First-principles data

compound & system & theory & remark & ΔE$_{des}$ of the etch product [eV] \\
\hline
α-AlF3(01-12) at its sixfold site & reaction Al(DME)* + 3 F* → Al vacancy + AlF3(DME)(g) (DME = 1,2-dimethoxyethane) at a top Al atom (originally bonded to 6 F), 1.92 nm² cell & rev-vdW-DF2//r²SCAN+rVV10 & not checked against measurements & 5.61 \\
InF$_{3}$ (01-12) & reaction In(tfac)* + 2 F* → In vacancy + InF2(tfac)(g) (tfac = trifluoroacetylacetonate) at a top In atom (originally bonded to 6 F), in-plane supercell area: 1.17 nm2 & RPBE//r²SCAN+rVV10 & not checked against measurements & 2.44 \\
HfF4(100) with one added HfF4 unit & reaction Hf(HCOO)3* + F* → HfF(HCOO)3(g) at the added Hf atom (originally bonded to 6 F), 1.52 nm² cell & ωB97M-V//r²SCAN+rVV10 & not checked against measurements & 3.93 \\
(0001) surface of fluorinated α-Al$_{2}$O$_{3}$, 15.3 F atoms/nm² & reaction Al(NH2)2* + F* → Al vacancy + AlF(NH2)2(g) at a top Al atom (originally bonded to 3 O and 3 F), in-plane supercell area: 1.37 nm2 & RPBE//r²SCAN+rVV10 & not checked against measurements; a state may be metastable & 2.30 \\